Calculated properties

## NbWAl6 (C2/m), (010) surface, 5.8 Å film
PBEsol results
E_surf: 2.02 J/m^2

## Y2CuAl3(010) (#8), t_film = 8.9 Å
MACE-MPA-0 (machine-learned potential) results
E_surf: 1.21 J/m^2

## IrPt2B2(001) (#12), t_film = 10.8 Å
vdW-DF results
remark: doubtful: it includes the strain energy of another functional's geometry
E_surf: 1.48 J/m^2

## Li3SbO4(110) (#13), t_film = 7.6 Å
PBEsol results
E_surf: 1.57 J/m^2

## Si7C (I-42m), (100) surface, 12.9 Å film
LDA results
remark: doubtful: it includes the strain energy of another functional's geometry
E_surf: 1.81 J/m^2

## Hg2SSe(110) (#122), t_film = 6.4 Å
LDA results
remark: doubtful: it includes the strain energy of another functional's geometry
E_surf: 0.35 J/m^2

## Mg2Cd2Se3Te(11-20) (#160), t_film = 4.3 Å
r²SCAN results
E_surf: 0.34 J/m^2

## V7Ge (I4/mmm), (100) surface, 4.2 Å film
vdW-DF2 results
remark: doubtful: it includes the strain energy of another functional's geometry
E_surf: 1.78 J/m^2